Simulation summary

Formula & Case & Theory & Remark & ²⁷Al isotropic hyperfine coupling constant [MHz] & Axial hyperfine coupling constant b of ²⁷Al with A∥ = a + 2b [MHz] \\
\hline
2H-AlN & Al$_{N}$, charge +3, spin 1/2, about C1 symmetry, nucleus: Al with 3 N at 1.83 to 1.87 Å and 1 Al at 2.54 Å, 2.54 Å from the atom with the most spin & r2SCAN on HSE06 geometries & this charge is never the stable one; the isotropic part lacks core polarization & 105 & 11.7 \\
α-Al$_2$O$_3$ & O$_{i}$–C$_{Al}$, charge +2, spin 1/2, about C1 symmetry, nucleus: Al with 6 O at 1.82 to 2.00 Å, 1.92 Å from the atom with the most spin & PBEsol on HSE06 geometries & the isotropic part lacks core polarization & -14.5 & 0.68 \\